| formula | case | functional | nearest-neighbor distance averaged over all atoms [Å] | thickness between the outermost atoms [Å] | nearest-neighbor distance between a substituted site and the rest of the film [Å] |
|---|---|---|---|---|---|
| MgAgBi | (110)-oriented film, about 12 Å thick, with Au for the outermost Ag | PBEsol | 2.782 | 9.931 | 2.613 |